α-cristobalite SiO2(101) with 4.9 single silanols per nm², band of the O-H stretch of OH bonded to Si (2 modes per cell) at the reacting site before the step O-H* + InMe3 → O-InMe2* + CH4, 1.6 nm² cell by PBEsol (remark: not checked against measurements) → infrared intensity I_⊥ (per cell, field perpendicular to the surface plane) 3.4 km/mol
amorphous HfO2 with 6.7 OH per nm², band of the bend of OH bonded to two Hf (the 2nd highest in wavenumber of 5 such; 2 modes per cell), 1.2 nm² cell by PBEsol (remark: not checked against measurements; one small patch, and a learned potential made the glass) → infrared intensity I_⊥ (per cell, field perpendicular to the surface plane) 13 km/mol
pristine β-Si3N4(0001), band of the C-H stretch of CH3 bonded to N (the highest in wavenumber of 3 such; one mode per cell) at the reacting site after the step Hf(NEtMe)4 → Hf(NEtMe)3* + NEtMe*, cell covering 1.5 square nanometres by PBEsol (remark: not checked against measurements; the product may have lower forms) → infrared intensity I_⊥ (per cell, field perpendicular to the surface plane) 1.1 km/mol
Si(001)-(2×1):H surface, band of the Si-H stretch of SiH bonded to three Si (one mode per cell) at the reacting site after the step BH3(g) + H* → BH2* + H2(g) (at a surface Ge atom next to Si), cell covering 2.4 square nanometres by PBEsol (remark: not checked against measurements; the product may have lower forms; rough, from few k-points) → absolute IR intensity A per cell (E ∥ surface, both directions summed) 13 km/mol
hydroxylated wurtzite ZnO(0001), with 5.6 bridging OH per nm², band of the antisymmetric C-H stretch of CH3 bonded to Si (6 modes per cell) at the reacting site after the step O-H* + SiMe3(NMe2) → O-SiMe3* + HNMe2, 1.1 nm² cell by PBEsol (remark: not checked against measurements; the slab has an unscreened polarization field; the product may have lower forms) → infrared intensity I_⊥ (per cell, field perpendicular to the surface plane) 23 km/mol
Ge(100)-(2×1), with one H on each dimer atom, band of the antisymmetric Hf-N stretch of N bonded to two C and Hf (mixed with the rock of CH3 bonded to N; 2 modes per cell) at the reacting site after the step Ge-H* + Hf(NMe2)4 → Ge-Hf(NMe2)3* + HNMe2, 1.3 nm² cell by PBEsol (remark: not checked against measurements; the product may have lower forms; rough, from few k-points) → absolute IR intensity A per cell (E ∥ surface, both directions summed) 83 km/mol
Si0.5Ge0.5(100)-(2×1):H (one H bonded to each dimer atom), band of the bend of GeH bonded to two Ge and Si (mixed with the bend of GeH bonded to Ge and two Si; 2 modes per cell), cell covering 1.2 square nanometres by PBEsol (remark: not checked against measurements; one random arrangement of the alloy; rough, from few k-points) → absolute IR intensity A per cell (E ∥ surface, both directions summed) 510 km/mol
hydroxylated bixbyite In2O3(111), with 3.4 bridging OH per nm², band of the Hf-O stretch of OH bonded to Hf and In (mixed with the In-O stretch of OH bonded to Hf and In; skeletal bend at In bonded to six O; one mode per cell) at the reacting site after the step O-H* + HfCl4 → O-HfCl3* + HCl, 1.8 nm² cell by r2SCAN+rVV10 (remark: not checked against measurements; the product may have lower forms) → infrared intensity I_⊥ (per cell, field perpendicular to the surface plane) 6.8 km/mol
hydroxylated alpha-Al2O3 (0001) carrying 15.3 × 10¹⁴ bridging OH/cm², band of the bend of OH bonded to two Al (one mode per cell) at the reacting site before the step O-HfCl3* + H2O → O-HfCl2(OH)* + HCl (earlier: HfCl4 binds at O-H and loses Cl as HCl), cell covering 1.4 square nanometres by PBEsol (remark: not checked against measurements; rough, from few k-points) → absolute IR intensity A per cell (E ∥ surface, both directions summed) 240 km/mol
bare Ru(0001), band of the symmetric C-H stretch of CH3 bonded to three Ru (one mode per cell) at the reacting site before the step Me* + H* → CH4 (earlier: CH4 dissociates at a bond to H), 1.0 nm² cell by rev-vdW-DF2 (remark: not checked against measurements) → infrared intensity I_⊥ (per cell, field perpendicular to the surface plane) 0.0 km/mol
GaN(0001), with three F for every four top Ga atoms, band of the Ga-F stretch of F bonded to Ga (3 modes per cell), cell covering 1.0 square nanometres by PBEsol (remark: not checked against measurements; the slab has an unscreened polarization field; rough, from few k-points) → absolute IR intensity A per cell (E ∥ surface, both directions summed) 9.2 km/mol
AlN(10-10), with one NH2 on each top Al and one H on each top N, band of the C-H stretch of CH3 bonded to N (the 2nd highest in wavenumber of 3 such; 2 modes per cell) at the reacting site after the step N-H* + Hf(NEtMe)4 → N-Hf(NEtMe)3* + HNEtMe, 0.9 nm² cell by PBEsol (remark: not checked against measurements; the product may have lower forms) → infrared intensity I_⊥ (per cell, field perpendicular to the surface plane) 52 km/mol